First-principles data

Formula, Symmetry, Method, Remark, Formation energy from the elements [eV per atom]
Ru2Al3, I4/mmm, optB86b-vdW, doubtful: it includes the strain energy of another functional's geometry, -0.66
SrMgHfTiO6, Pmmm, LAK, doubtful: it includes the strain energy of another functional's geometry, -3.21
Co6 Mo1 Si6, P6/mmm, PET-OMat-S (machine-learned potential), -, -0.46
InGaSe2, P63mc, PBE+D3(BJ), -, -0.50
SnPb3CGe3, Amm2, LAK, doubtful: it includes the strain energy of another functional's geometry, 0.63
S2 Se1 Zn3, Imm2, SevenNet-0 (machine-learned potential), -, -0.78
Ge1 S4 Sc2, I4̄m2, DFT-LDA, -, -1.56
Al4 Ga1 Tl3, R3̄m, MACE-MPA-0 (machine-learned potential), -, 0.27